## NbVO5 in P4/nmm, neutral V interstitial, 28-atom cell
GGA-PBEsol results
remark: doubtful: the moment doesn't fit the electron count, so bands are partly filled on this k-mesh
net spin moment of the cell: 2.414 μB
largest spin moment on one atom: 1.127 μB

## InZnNi4Hf2 in P-3m1
GGA-PBEsol results
density of states within about 0.2 eV of the Fermi level: 0.682 states/eV per atom
shear modulus (Hill average): 55.81 GPa
Young's modulus (Hill average): 150.2 GPa
elastic constant C11: 240.5 GPa
elastic constant C12: 137.0 GPa
elastic constant C13: 116.3 GPa

## Al4GaN2As3(11-20) surface in R3m, 3.7 Å thick film
GGA-PBEsol results
remark: doubtful: the cells may differ in a second way, such as a distortion that only some of them made, so their differences needn't come from the stated change
surface energy: 0.21 J/m²

## ordered Cd0.75Hg0.25Te in Pmm2
r²SCAN results
lattice constant a: 4.641 Å
lattice constant b: 9.277 Å
lattice constant c: 6.559 Å

## Cs2NbClI5 in I4mm
SCAN+rVV10 results
density of states within about 0.4 eV of the Fermi level: 0.774 states/eV per atom

## SnAg5Mg6 in Immm, arsenic incorporated on the tin sublattice, site fraction 1/4
r²SCAN results
density of states within about 0.4 eV of the Fermi level: 0.262 states/eV per atom

## ordered GaTe0.5S0.5, 2D sheet
GGA-PBEsol results
ionization potential: 5.51 eV

## In3AuPd12 in P4/mmm, germanium incorporated on the indium sublattice (site 2 of 2), site fraction 1/6
optB88-vdW results
density of states within about 0.4 eV of the Fermi level: 0.798 states/eV per atom

## Mg3MnO4 in Cmmm, Fe substituting for Mn, 1 in 8
GGA-PBEsol results
substitution energy: 1.00 eV

## PdTa in P4/nmm
HISS results
density of states within about 0.4 eV of the Fermi level: 0.359 states/eV per atom

## ordered In0.25Al0.75As in Pmm2, mercury incorporated on the aluminum sublattice (site 2 of 2), site fraction 1/12
HSE results
computed widest gap near the Fermi level: 1.641 eV
computed gap between filled and empty levels: 0.000 eV

## stannite ZnCu2GeS4 in I-42m, boron incorporated on the zinc sublattice, site fraction 1/4
r2SCAN+SOC results
remark: doubtful: it includes the strain energy of another functional's geometry
substitution energy: 2.39 eV